First-principles data

Sn4S3Se2Te3 (#156), neutral vacancy on the S sublattice (VS) (site 1 of 3), 36-atom cell, from the pure elements by r2SCAN+D3(BJ) (remark: doubtful: a reported test of magnetic order or of stability may not show what is said of it) → ΔEf 0.93 eV
CoNi3Cu2 (#99), (110) facet, 7.0 Å film by HSE → density of electronic states g(E) within roughly 0.2 eV on either side of the Fermi level 0.221 states/eV per atom
VPd (#129), (100) facet, 9.2 Å film by PBEsol+SOC (remark: doubtful: it includes the strain energy of another functional's geometry) → surface energy σ 2.36 J/m²
TaW2Mo (Imm2), neutral W-on-Mo antisite, 36-atom cell, from the pure elements by PET-OMAD-S (machine-learned potential) → ΔEf 0.04 eV